DFT results

rev-vdW-DF2//r²SCAN+rVV10 predicts that a neutral Sb atom on N's site in bare (11-20) face of AlN (1.07 nm² supercell) (remark: r2SCAN+rVV10 missed its lab check; includes a rearrangement of the surface) has a surface segregation energy from the fifth layer, negative if favourable of -7.26 eV, a segregation energy from the fifth atomic layer to the second atomic layer (negative if favourable) of -1.66 eV, a third-layer segregation energy relative to the fifth layer, negative if favourable of -0.63 eV and a segregation energy from the fifth atomic layer to the fourth atomic layer (negative if favourable) of -0.13 eV.